Calculations on V6GeP in Pm-3, No. 200 with r²SCAN yield a unscreened plasma energy of free electrons of 3.27 eV, a lowest plasmon of 21.11 eV, a sunlight absorbed by an opaque piece of 38 %, a daylight through a 10 nm film of 14 % and a mean interband ε2 from 800 to 2500 nm of 48.
With r²SCAN, we obtain for Sr2MgZn5 in Cmcm a mean Bader basin volume (Sr) of 20.7 Å³, a mean Bader basin volume (Mg) of 19.0 Å³ and a mean Bader basin volume (Zn) of 24.7 Å³.
With r²SCAN, we obtain for ZrMn4Pt15 in P4/mmm a magnetisation of 0.71 T and a spin polarisation at Fermi level of 21 %.
Calculations on La2Fe2O5S2 in C2/m, No. 12 with r²SCAN yield a Neel temperature of 407 K, a mean field temperature of 1550 K, a Curie Weiss temperature of -1730 K, a magnon bandwidth of 156 meV and a fastest magnon speed of 43 km/s.
With r²SCAN, we obtain for BaRh3As2 in C2/m, No. 12 an elastic constant (C46) of 10.4 GPa.
Calculations on V2Pt3 in I4/mmm, No. 139 with r²SCAN yield a shear modulus of 115 GPa, a Young's modulus of 295 GPa, a Poisson ratio of 0.28, a density of 15.8 g/cm³, a hydrostatic bulk modulus of 227 GPa and a universal anisotropy index of 0.76.
Calculations on YRe4Si2 in P42/mnm, No. 136 with r²SCAN yield a density of 13.2 g/cm³.
With r²SCAN, we obtain for LuAgPb in P-62m a theoretical band gap of 0.0 eV.
With r²SCAN, we obtain for NpRh3 in Pm-3m, No. 221 an absorption of a small sphere in water (400 to 700 nm) of 14 μm²/μm³ and an absorption of a small sphere in water (700 to 1350 nm) of 3.9 μm²/μm³.
With r²SCAN+rVV10 shifted to the HSE06 gap, we obtain for C5H3Cl2HgI2N in C2/c, No. 15 an onset of direct absorption at 1 per μm of 3.62 eV, a theoretical onset above band gap of 0.48 eV, an onset of direct absorption at 10 per μm of 3.96 eV, a direct absorption at 589 nm of 0.00 per μm and an efficiency of an ideal solar cell 0.5 μm thick by direct absorption of 0.8 %.
Calculations on Mn4Ni15Sb in P4/mmm, No. 123 with r²SCAN yield a plasma frequency of 4.20 eV, a rms Fermi velocity of 4.04 ×10⁵ m/s, a resistivity times mean free path of 13.6 ×10⁻¹⁶ Ω m², a lowest plasma frequency of 3.67 eV, a highest plasma frequency of 4.45 eV and a resistivity times mean free path along best axis of 11.6 ×10⁻¹⁶ Ω m².
Calculations on SrLaZn4 in Imm2, No. 44 with r²SCAN yield an interband ε2 (0.5 eV) of 87, an interband ε2 (0.75 eV) of 63, an interband ε2 (1 eV) of 39, an interband ε2 (1.25 eV) of 32, an interband ε2 (1.5 eV) of 27 and an interband ε2 (2 eV) of 15.